compound; space group; system; theory; remark; result
BN; F-43m; Br migration by the interstitial mechanism, path: the lowest for long-range travel, charge -1; r²SCAN; "a rival form or path lies close; not checked against measurements"; "migration volume (positive if pressure raises the barrier) -2.4 Å³; slope of the migration barrier with tensile biaxial strain in the (001) plane (minimum over orientations) 40 meV/%; slope of the migration barrier with tensile biaxial strain in the (001) plane (maximum over orientations) 122 meV/%; slope of the migration barrier with tensile strain under uniaxial stress along [110] (minimum over orientations) -105 meV/%; slope of the migration barrier with tensile strain under uniaxial stress along [110] (maximum over orientations) 146 meV/%"
C-type scandia; -; diffusion of the Fe_Sc-Va_Sc complex, path: the lowest for long-range travel, charge -3; GGA-PBEsol; "a rival form or path lies close; not checked against measurements"; migration volume (positive if pressure raises the barrier) -1.6 Å³
calcium fluoride (CaF₂); Fm3̄m, No. 225; migration of the Si interstitial, path: the lowest for long-range travel, charge 0; HSE; "a rival form or path lies close; not checked against measurements"; "migration volume (positive if pressure raises the barrier) 1.7 Å³; slope of the migration barrier with tensile biaxial strain in the (001) plane (minimum over orientations) -87 meV/%; slope of the migration barrier with tensile biaxial strain in the (001) plane (maximum over orientations) 48 meV/%; slope of the migration barrier with tensile strain under uniaxial stress along [110] (minimum over orientations) -97 meV/%; slope of the migration barrier with tensile strain under uniaxial stress along [110] (maximum over orientations) 52 meV/%"
sinoite (disilicon dinitride oxide); -; migration of the vanadium interstitial, path: the lowest for long-range travel along one line, charge +2; GGA-PBEsol; "a rival form or path lies close; not checked against measurements"; migration volume (positive if pressure raises the barrier) 8.1 Å³